Computed values

crystal & theory & remark & segregation energy from the energetically most favorable site in bulk copper (negative if exothermic) [eV] \\
\hline
Mn diffusion along the Σ3 (111)[1-10] symmetric tilt grain boundary in fcc Cu & DFT (PBEsol) & the same calculation in r2SCAN missed its lab check & 0.02 \\